BaAl3Sn in No. 107 was studied in r²SCAN, where its E_form equals -0.3 eV per atom.
Within r2SCAN+rVV10, ordered Mg0.6Hg0.4Se in No. 5 is found to have an E_form of -1.0 eV per atom.
NaSi2N3 in No. 36 was studied in r2SCAN+rVV10, where its E_form equals -1.3 eV per atom.
In experiments on P4O10 (hexagonal, R3c), the formation enthalpy is -2984 kJ/mol (single crystal, 298.15 K, relative to white phosphorus). Within r²SCAN, P4O10 in No. 217 (no spin) is found to have an E_form of -2.1 eV per atom.
Within r2SCAN+rVV10, Cs2WO4 in No. 62 is found to have an E_form of -2.4 eV per atom.
Ta16Ru48Be in P3m1 (no spin) was studied in r²SCAN, where its E_form equals 0.1 eV per atom.
Ba4In6O13 in No. 45 was studied in HSEsol, where its E_form equals -2.1 eV per atom.
Within HSE, CdZnTe2 in I-42d is found to have an E_form of -0.6 eV per atom.
ordered Cd0.875Zn0.125Te in No. 216 was studied in r2SCANh, where its E_form equals -0.6 eV per atom.
Bi in No. 191 was studied in r²SCAN, where its E_form equals 0.1 eV per atom.
Within HSEsol, Ti3GeO8 in No. 21 is found to have an E_form of -2.9 eV per atom.
Sc26HfN27F in F-43m (no spin) was studied in r²SCAN, where its E_form equals -2.1 eV per atom.